{"compound": "elementary step C2H5* → CH3* + CH2* on NiAl(110) with mixed Al/Ni termination", "method": "harmonic transition-state theory on optB88-vdW//rev-vdW-DF2", "remark": "the same calculation in rev-vdW-DF2 missed its lab check on barriers", "lg(k_fwd/s⁻¹) at 200 °C": -3.2, "lg(k_fwd/s⁻¹) at 300 °C": -0.5, "lg(k_fwd/s⁻¹) at 400 °C": 1.4, "log10(k_rev/s⁻¹) at 300 °C, per site at unit coverages": 6.7}